First-principles data

Within r²SCAN+SOC, LaScNi<sub>2</sub>Sn<sub>2</sub> [No. 164] is found to have a near-Fermi-level density of states (DOS, window half-width ≈ 0.2 eV) of 0.428 states/eV per atom.
Within r2SCAN meta-GGA, InAlSb2 [R3m] (+0.8% uniaxial strain along [11-20]) is found to have a theoretical energy band gap of 0.73 eV.
Within r2SCAN meta-GGA, Y<sub>2</sub>ZnIn [No. 123] (+2.4% uniaxial strain along [001], other dimensions held) is found to have a near-Fermi-level density of states (DOS, window half-width ≈ 0.2 eV) of 0.652 states/eV per atom, an avg. Fermi velocity v<sub>F</sub> of 3.771 10⁵ m/s, an E(ε) − E(0) of 3.894 meV/atom and an applied uniaxial stress (σ > 0 for tension) of 2.041 GPa.
Within Hartree-Fock, K<sub>2</sub>AuBi [No. 63] is found to have a mean atomic volume of 40.9 Å³ per atom.
Within GGA-PBEsol, D019 WCo<sub>3</sub> (-3% biaxial strain in the (0001) plane, other dimensions held) (remark: without LO-TO splitting) is found to have a highest-frequency Γ mode without LO–TO splitting of 354 1/cm.
Within PBEsol+U, Ba3Bi2 [P-3m1] is found to have a mean atomic volume of 44.8 Å³ per atom.
AgCuIn2Bi2 [F222] was studied in HSE06 hybrid DFT (remark: doubtful: it relaxed to a cell whose proportions differ from the given one's by over 8%; without LO-TO splitting), where its highest-frequency Γ mode without LO–TO splitting equals 150 1/cm.
V2GaC [P63/mmc] (+3.6% uniaxial strain along [11-20]) was studied in PET-OMat-S (machine-learned potential), where its E(ε) − E(0) equals 11.45 meV/atom and its applied uniaxial stress (σ > 0 for tension) equals 8.169 GPa.